Calculated properties

| Formula | Space group | Theory | Result |
|---|---|---|---|
| tetragonal Pd<sub>2</sub>SrSiAs | I4mm | r2SCAN | spectral reflectance R(λ) at 450 nm 39 %; spectral reflectance R(λ) at 550 nm 41 %; spectral reflectance R(λ) at 633 nm 52 %; spectral reflectance R(λ) at 650 nm 51 % |
| Y6PtI10 | P-1 | r²SCAN+rVV10 | splitting of the top two valence bands 0.08 eV |
| monoclinic C<sub>8</sub>H<sub>10</sub>Br<sub>2</sub> | C2/c | HSE06 | calculated E<sub>g</sub> (direct) 5.17 eV; calculated band gap with SOC 5.13 eV |
| orthorhombic Sr-Ca-Ag compound SrCaAg<sub>2</sub> | Pmma | r2SCAN | Sr 4d contribution to N(E<sub>F</sub>) in states per eV per Sr atom 0.83; Ca 3d contribution to N(E<sub>F</sub>) in states per eV per Ca atom 0.52; Ag 4d contribution to N(E<sub>F</sub>) in states per eV per Ag atom 0.029 |
| orthorhombic sodium lithium neptunium oxide (NaLiNpO<sub>4</sub>) | Imma | r2SCAN | atomic volume 13.3 Å³ per atom |
| tetragonal Y-Au-Zn compound Y<sub>2</sub>AuZn | P4/mmm | r2SCAN | N(E<sub>F</sub>) including spin-orbit coupling 0.57 per eV per atom |
| monoclinic nickel silicide (Ni<sub>5</sub>Si) | Cm | r2SCAN | minimum Ni–Si interatomic distance 2.35 angstrom; Ni–Ni nearest-neighbor distance 2.42 angstrom |
| Ir2CuB | Cmcm | r2SCAN | calculated band gap with SOC 0.00 eV |